Task: estimate the HSE06 on r2SCAN geometries result for an In atom (bonded to 6 O; 2.68 Å from the defect) at interstitial H (charge +1; as a hydroxyl; nearest metals Zn at 2.3 Å, Zn at 2.4 Å, Zn at 2.5 Å, In at 2.5 Å and In at 2.7 Å) in amorphous InGaZnO4 (remark: such values missed their lab check, which had only other elements; a learned potential made the glass).
Answer: quadrupole coupling C_Q of ¹¹⁵In -183 MHz

Q: What does r2SCAN give for an In atom (bonded to 5 O; 2.84 Å from the defect) at interstitial H (charge +1; as a hydroxyl; nearest metals In at 2.7 Å, In at 2.7 Å, In at 2.8 Å, In at 2.8 Å and In at 2.9 Å) in amorphous In-Ga-Zn oxide (In:Ga:Zn = 10:1:1) (remark: such values missed their lab check, which had only other elements; a learned potential made the glass)?
A: The quadrupole coupling C_Q of ¹¹⁵In is 193 MHz and the field-gradient asymmetry η is 0.38.

Q: What does LAK on r2SCAN geometries give for an In atom (bonded to 6 O; 2.51 Å from the defect) at interstitial H (charge +1; as a hydroxyl; nearest metals In at 2.5 Å, In at 2.5 Å, In at 2.6 Å, In at 2.7 Å and In at 2.8 Å) in amorphous In2O3 (remark: such values missed their lab check, which had only other elements; a learned potential made the glass)?
A: The quadrupole coupling C_Q of ¹¹⁵In is -228 MHz.

Q: What does LAK on r2SCAN geometries give for an In atom (bonded to 5 O at 2.01 to 2.32 Å) in In-Ga-Zn oxide (amorphous, 2:2:1 metal atomic ratio) (quenched sample no. 7, free of defects) (remark: such values missed their lab check, which had only other elements; a learned potential made the glass; the sign means little, as η is near 1)?
A: The quadrupole coupling C_Q of ¹¹⁵In is -245 MHz.

Task: estimate the HSE06 on r2SCAN geometries result for an In atom (bonded to 5 O; 2.67 Å from the defect) at interstitial H (charge +1; as a hydroxyl; nearest metals Ga at 2.4 Å, In at 2.7 Å, Ga at 2.8 Å, In at 2.9 Å and In at 3.1 Å) in amorphous In-Ga-O with In:Ga = 1:1 (remark: such values missed their lab check, which had only other elements; a learned potential made the glass; includes a lasting rearrangement of the glass).
Answer: quadrupole coupling C_Q of ¹¹⁵In 233 MHz

Q: What does LAK on r2SCAN geometries give for an In atom (bonded to 5 O; 2.53 Å from the defect) at interstitial H (charge +1; as a hydroxyl; nearest metals Zn at 2.4 Å, In at 2.5 Å, Ga at 2.6 Å, Ga at 2.9 Å and In at 2.9 Å) in In-Ga-Zn oxide (amorphous, 3:1:2 metal atomic ratio) (remark: such values missed their lab check, which had only other elements; a learned potential made the glass; includes a lasting rearrangement of the glass)?
A: The quadrupole coupling C_Q of ¹¹⁵In is 76 MHz.

Q: What does r2SCAN give for an In atom (bonded to 5 O; 3.51 Å from the defect) at an O vacancy (charge +2; the missing O was bonded to 3 In; nearest metals In at 2.1 Å, In at 2.6 Å, In at 3.4 Å, In at 3.5 Å and In at 3.5 Å) in amorphous In-Zn-O with In:Zn = 2:1 (remark: such values missed their lab check, which had only other elements; a learned potential made the glass)?
A: The quadrupole coupling C_Q of ¹¹⁵In is 182 MHz and the field-gradient asymmetry η is 0.78.

Q: What does LAK on r2SCAN geometries give for an In atom (bonded to 5 O; 3.76 Å from the defect) at an O vacancy holding two H (charge 0; as two H on metals; the missing O was bonded to 3 In; nearest metals In at 2.0 Å, In at 2.2 Å, In at 2.5 Å, Zn at 2.6 Å and In at 3.6 Å) in In-Ga-Zn oxide (amorphous, 3:1:1 metal atomic ratio) (remark: such values missed their lab check, which had only other elements; a learned potential made the glass)?
A: The quadrupole coupling C_Q of ¹¹⁵In is 99 MHz.

Task: estimate the LAK on r2SCAN geometries result for an In atom (bonded to 6 O; 2.61 Å from the defect) at interstitial H (charge -1; as a hydroxyl; nearest metals In at 2.6 Å, In at 2.7 Å, In at 2.7 Å, Zn at 2.8 Å and Ga at 2.9 Å) in In-Ga-Zn oxide (amorphous, 5:1:6 metal atomic ratio) (remark: such values missed their lab check, which had only other elements; a learned potential made the glass; metals trap two of the electrons, and in HSE06 such forms are almost never as stable as charge +1; includes a lasting rearrangement of the glass).
Answer: quadrupole coupling C_Q of ¹¹⁵In 138 MHz

Q: What does HSE06 on r2SCAN geometries give for an In atom (bonded to 6 O; 3.15 Å from the defect) at interstitial H (charge -1; as a hydroxyl; nearest metals Zn at 2.1 Å, Zn at 2.3 Å, Ga at 2.3 Å, In at 2.7 Å and In at 3.0 Å) in In-Ga-Zn oxide (amorphous, 2:1:1 metal atomic ratio) (remark: such values missed their lab check, which had only other elements; a learned potential made the glass; it may ionize in a larger cell; metals trap two of the electrons, and in HSE06 such forms are almost never as stable as charge +1)?
A: The quadrupole coupling C_Q of ¹¹⁵In is -157 MHz.